DFT-r2SCAN predicts that a (100) slab of gallia (Ga2O3) (C2/m, no. 12) (β-gallia-type structure, axes b < c < a, β = 104°, 17.9 Å slab, relaxed in the 1×1 cell, cut between atomic planes 1.83 Å apart, with O outermost on both sides) (remark: may be a surface state) has an ionization energy from the highest occupied level of 7.31 eV.
DFT-r2SCAN predicts that a (211) slab of calcium difluoride (CaF2) (Fm-3m, no. 225) (fluorite structure, 15.5 Å thick slab, relaxed (1×1) surface cell, cleaved between atomic planes 1.11 Å apart, Ca/F-terminated on both sides) (remark: may depend on the slab's thickness; may be a surface state) has an ionization energy from the highest occupied level of 8.40 eV.
DFT-r2SCAN gives a (01-12) slab of LN (LiNbO3) (R3c, no. 161) (LiNbO3-type, 18.7 Å thick slab, relaxed (1×1) surface cell, cleaved between atomic layers 0.98 Å apart, one face Li-terminated and the other O-terminated) (remark: may depend on the slab's thickness; may be a surface state) an IP (Li termination) of 5.68 eV and an IP (O termination) of 6.52 eV.
DFT-r2SCAN gives (10-10) cleavage through a layer of interstitial N in aluminium nitride (AlN) (P63mc, no. 186) (wurtzite structure, 1.62 N per nm² or 1 per 4 primitive cells of the plane, neutral cell, cut between atomic planes 1.79 Å apart, with Al and N outermost on both sides, with N on the relaxed surface after cleaving) (remark: may depend on the slab's thickness; may be a surface state) an energy to raise an electron from the highest filled state to the vacuum level at the face with N of 5.08 eV.
DFT-r2SCAN gives cleavage through a sheet of Te on Si sites in the (111) plane of Si (Fd-3m) (1.95 Te per nm² or 1 per 4 primitive cells of the plane, neutral cell, cut between atomic planes 2.36 Å apart, with Te on the relaxed surface after cleaving) (remark: may depend on the slab's thickness; may be a surface state) an energy to raise an electron from the highest filled state to the vacuum level at the face with Te of 5.27 eV.